Ta$_{2}$Ir$_{3}$B$_{5}$ [No. 44] by DFT (r2SCAN) -> interband imaginary permittivity ε″ at 0.5 eV 43, interband imaginary permittivity ε″ at 0.75 eV 33, interband imaginary permittivity ε″ at 1 eV 30, interband imaginary permittivity ε″ at 1.25 eV 30, interband imaginary permittivity ε″ at 1.5 eV 24, interband imaginary permittivity ε″ at 2 eV 24